Calculated properties

| formula | case | functional | remark | initial-state contribution to the O 1s binding energy shift from the average over O atoms in the defect-free film [eV] | initial-state O 1s core-level binding energy shift relative to the same atom in the defect-free structure [eV] |
|---|---|---|---|---|---|
| InGaZnO4 in the amorphous state | O atom (bonded to 4 Zn; 2.89 Å from the defect) at an O vacancy (charge 0; the missing O was bonded to 1 Ga and 2 Zn; nearest metals Zn at 1.6 Å, Ga at 1.7 Å, Zn at 1.8 Å, Zn at 2.7 Å and Zn at 3.3 Å) | DFT (r2SCAN) | not checked against measurements; a learned potential made the glass; with the core hole its sign may differ | -0.18 | 0.06 |